Simulation summary

At the r²SCAN level, monoclinic K2Cr3O10 in #14 shows a heat of formation of -1.93 eV atom⁻¹.
At the r2SCAN+rVV10 level, C15H11ClO4 in P21 shows a cell volume per atom of 9.9 Å³/atom.
At the r2SCAN shifted to the HSE06 gap level, orthorhombic CsCuGaF6 in #74 shows a n∞ of 1.46, a high-frequency dielectric constant ε∞ of 2.13, an index of refraction at 589 nm of 1.47, a long-wavelength refractive-index anisotropy of 0.041, a birefringence (λ = 589 nm) of 0.045 and an Abbe number of 83.
At the r²SCAN level, Mg2BiN in R-3m shows a calculated SOC-corrected band gap of 0.00 eV.